Calculated properties

bare bixbyite In2O3(111), recoil ejection of In from the surface, In atom 0.87 Å below the topmost atom, with 5 In-O bonds to the surface, 15.89 eV recoil along the outward surface normal, 1.78 nm² cell, 0 K, single trajectory by r2SCAN molecular dynamics => outward normal displacement of In at t = 10.04 fs 0.51 Å, outward normal displacement of In at t = 21.08 fs 1.05 Å, outward normal displacement of In at t = 33.02 fs 1.59 Å, outward normal displacement of In at t = 44.04 fs 2.03 Å, outward normal displacement of In at t = 58.98 fs 2.56 Å, outward normal displacement of In at t = 72.82 fs 3.01 Å